{"compound": "LiSb2Te4", "space_group": "R-3m", "method": "r²SCAN+D4", "elongation of the equilibrium crystal habit": 1, "flatness of the Wulff construction": 2.21, "Wulff area fraction of the main facet family [%]": 48, "average surface energy of the equilibrium crystal shape [J/m²]": 0.24, "E_f of a 5 nm nanoparticle [eV atom⁻¹]": -0.248, "sphericity of the Wulff shape": 0.82}
{"compound": "Rh3Te8", "space_group": "R-3", "method": "r²SCAN+rVV10", "elongation of the equilibrium crystal habit": 1.12, "flatness of the Wulff construction": 1, "Wulff area fraction of the main facet family [%]": 29, "average surface energy of the equilibrium crystal shape [J/m²]": 0.806, "E_f of a 5 nm nanoparticle [eV atom⁻¹]": -0.257, "sphericity of the Wulff shape": 0.96}
{"compound": "Nb3Zr", "space_group": "Immm", "method": "r2SCAN", "elongation of the equilibrium crystal habit": 1, "flatness of the Wulff construction": 1.01, "average surface energy of the equilibrium crystal shape [J/m²]": 1.991, "E_f of a 5 nm nanoparticle [eV atom⁻¹]": 0.369, "sphericity of the Wulff shape": 0.96}
{"compound": "MnCd4Te4Se", "space_group": "I-4", "method": "r²SCAN+rVV10", "elongation of the equilibrium crystal habit": 1.034, "flatness of the Wulff construction": 1, "Wulff area fraction of the main facet family [%]": 63, "average surface energy of the equilibrium crystal shape [J/m²]": 0.42, "E_f of a 5 nm nanoparticle [eV atom⁻¹]": -0.446, "sphericity of the Wulff shape": 0.92}
{"compound": "MgCaF4", "space_group": "C2/c", "method": "r2SCAN", "elongation of the equilibrium crystal habit": 1.255, "flatness of the Wulff construction": 1.02, "Wulff area fraction of the main facet family [%]": 46, "average surface energy of the equilibrium crystal shape [J/m²]": 0.61, "E_f of a 5 nm nanoparticle [eV atom⁻¹]": -3.941, "sphericity of the Wulff shape": 0.89}
{"compound": "AgCuCdSiTe4", "space_group": "I-4", "method": "r²SCAN+rVV10", "elongation of the equilibrium crystal habit": 1, "flatness of the Wulff construction": 1.14, "Wulff area fraction of the main facet family [%]": 38, "average surface energy of the equilibrium crystal shape [J/m²]": 0.483, "E_f of a 5 nm nanoparticle [eV atom⁻¹]": -0.081, "sphericity of the Wulff shape": 0.95}
{"compound": "titanium triselenide (TiSe3)", "space_group": "P21/m", "method": "r²SCAN+D4", "elongation of the equilibrium crystal habit": 2.76, "flatness of the Wulff construction": 1.55, "Wulff area fraction of the main facet family [%]": 39, "average surface energy of the equilibrium crystal shape [J/m²]": 0.25, "E_f of a 5 nm nanoparticle [eV atom⁻¹]": -0.912, "sphericity of the Wulff shape": 0.77}
{"compound": "SrBi2O6", "space_group": "P-31m", "method": "r²SCAN+rVV10", "elongation of the equilibrium crystal habit": 1, "flatness of the Wulff construction": 1.18, "Wulff area fraction of the main facet family [%]": 57, "average surface energy of the equilibrium crystal shape [J/m²]": 0.95, "E_f of a 5 nm nanoparticle [eV atom⁻¹]": -1.431, "sphericity of the Wulff shape": 0.95}
{"compound": "ordered Co3Ge0.5Si0.5", "space_group": "P4/mmm", "method": "r2SCAN", "elongation of the equilibrium crystal habit": 1, "flatness of the Wulff construction": 1.02, "average surface energy of the equilibrium crystal shape [J/m²]": 1.91, "E_f of a 5 nm nanoparticle [eV atom⁻¹]": 0.039, "sphericity of the Wulff shape": 0.93}
{"compound": "Bi3La5", "space_group": "P63/mcm", "method": "r²SCAN+rVV10", "elongation of the equilibrium crystal habit": 1, "flatness of the Wulff construction": 1.08, "Wulff area fraction of the main facet family [%]": 33, "average surface energy of the equilibrium crystal shape [J/m²]": 0.916, "E_f of a 5 nm nanoparticle [eV atom⁻¹]": -0.769, "sphericity of the Wulff shape": 0.96}
{"compound": "ThBa4O6", "space_group": "R-3c", "method": "r2SCAN", "elongation of the equilibrium crystal habit": 1.307, "flatness of the Wulff construction": 1, "Wulff area fraction of the main facet family [%]": 41, "average surface energy of the equilibrium crystal shape [J/m²]": 0.63, "E_f of a 5 nm nanoparticle [eV atom⁻¹]": -2.986, "sphericity of the Wulff shape": 0.94}
{"compound": "ordered Rb0.5K0.5Ag", "space_group": "Cmcm", "method": "r²SCAN+rVV10", "elongation of the equilibrium crystal habit": 1.01, "flatness of the Wulff construction": 2.87, "Wulff area fraction of the main facet family [%]": 54, "average surface energy of the equilibrium crystal shape [J/m²]": 0.20, "E_f of a 5 nm nanoparticle [eV atom⁻¹]": 0.188, "sphericity of the Wulff shape": 0.77}
{"compound": "Hf4BN2", "space_group": "Cmcm", "method": "r2SCAN", "elongation of the equilibrium crystal habit": 1.02, "flatness of the Wulff construction": 1.02, "Wulff area fraction of the main facet family [%]": 37, "average surface energy of the equilibrium crystal shape [J/m²]": 2.19, "E_f of a 5 nm nanoparticle [eV atom⁻¹]": -1.093, "sphericity of the Wulff shape": 0.93}
{"compound": "Ti5CN4", "space_group": "R-3m", "method": "r2SCAN", "elongation of the equilibrium crystal habit": 1, "flatness of the Wulff construction": 1, "Wulff area fraction of the main facet family [%]": 100, "average surface energy of the equilibrium crystal shape [J/m²]": 1.555, "E_f of a 5 nm nanoparticle [eV atom⁻¹]": -1.626, "sphericity of the Wulff shape": 0.81}
{"compound": "magnesium orthogermanate (Mg2GeO4)", "space_group": "Fd-3m", "method": "r2SCAN", "remark": "with most of the surface rearranged", "elongation of the equilibrium crystal habit": 1, "flatness of the Wulff construction": 1, "Wulff area fraction of the main facet family [%]": 42, "average surface energy of the equilibrium crystal shape [J/m²]": 1.81, "E_f of a 5 nm nanoparticle [eV atom⁻¹]": -2.426, "sphericity of the Wulff shape": 0.96}
{"compound": "TbPdIn", "space_group": "P-62m", "method": "r²SCAN+rVV10", "elongation of the equilibrium crystal habit": 1, "flatness of the Wulff construction": 1.069, "Wulff area fraction of the main facet family [%]": 46, "average surface energy of the equilibrium crystal shape [J/m²]": 1.42, "E_f of a 5 nm nanoparticle [eV atom⁻¹]": -0.687, "sphericity of the Wulff shape": 0.96}